Simulation summary

## NbRuZn2 in P4/mmm
PET-MAD-S 1.6 (machine-learned potential) results
bulk modulus B: 159 GPa

## Zn2Hg2SeTe3 in P3m1
MACE-MPA-0 (machine-learned potential) results
bulk modulus B: 41 GPa

## Bi4Al3GaO12 in P-1
PBEsol results
bulk modulus B: 182 GPa

## Zn5S2Te3 in Imm2
Stillinger-Weber (force field) results
bulk modulus B: 82 GPa

## TaNbN in P4/nmm
PBEsol results
bulk modulus B: 276 GPa

## LiInS2 in P-4m2
LDA results
bulk modulus B: 46 GPa

## BaZnCd in C2/m
PET-OMat-S (machine-learned potential) results
bulk modulus B: 25 GPa

## PtSbTe in Pmn21
HSE06 results
bulk modulus B: 105 GPa